Computed values

Within PET-OMat-S (machine-learned potential), intermetallic Y$_{2}$Ag$_{2}$Ga$_{3}$ (C2/m) (remark: without LO-TO splitting) is found to have a highest-frequency Γ mode without LO–TO splitting of 202 cm-1.

Within r2SCAN meta-GGA, ordered Sn$_{0.25}$Ge$_{0.75}$ (R3m) is found to have a heat of formation of 0.1 eV per atom.

Cd3Be3Se2Te4 (Cm) was studied in optPBE-vdW (remark: doubtful: it includes the strain energy of another functional's geometry), where its heat of formation equals -0.5 eV per atom.

Within DFT (PBEsol), half-Heusler ErPdBi is found to have a computed bandgap of 0.0 eV.

Within MACE-MPA-0 (machine-learned potential), PdCoNi4 (Pmmm) (remark: without LO-TO splitting) is found to have a highest-frequency Γ mode without LO–TO splitting of 245 cm-1.

Within DFT-LDA, In$_{3}$GaAs$_{3}$P (Cm) is found to have a heat of formation of -0.2 eV per atom.

Within DFT (PBEsol), Bi2CF2 (P-3m1) (on the lattice of Y2CF2) is found to have a G$_{VRH}$ of 44.25 GPa, an E$_{VRH}$ of 122.9 GPa, an elastic stiffness coefficient c$_{11}$ of 218.9 GPa, an elastic stiffness coefficient c$_{12}$ of 164.3 GPa, an elastic stiffness coefficient c$_{13}$ of 156.1 GPa and an elastic stiffness coefficient c$_{33}$ of 262.7 GPa.

MgCd$_{3}$Se$_{3}$Te (Amm2) was studied in DFT (PBEsol), where its lowest optical-branch frequency at the BZ center (negative for an imaginary mode) equals 24.90 cm-1.

Within r2SCAN meta-GGA, intermetallic Hf$_{3}$Ti$_{2}$In$_{3}$ (Immm) is found to have a heat of formation of -0.2 eV per atom.

Ga4PAsSb2 (Amm2) was studied in sX-LDA, where its lowest photon energy hν with α ≥ 10 μm⁻¹ equals 1.751 eV, its reflectance (589 nm) equals 38.76 %, its index of refraction at 589 nm equals 4.108, its imaginary part of the refractive index at 589 nm equals 0.861, its index of refraction at 193 nm equals 1.129 and its imaginary part of the refractive index at 193 nm equals 2.540.

krypton (P6$_{3}$/mmc) was studied in r²SCAN+D3(BJ), where its computed bandgap equals 8.1 eV. As measured, Kr (solid, Fm-3m) has a band gap of 11.7 eV (20 K, optical absorption).

Within B3LYP, Sr2OTe (P4/nmm) (at 4 GPa) is found to have a computed E$_{g}$^dir of 3.180 eV and a median ħω of optical transitions of 7.298 eV.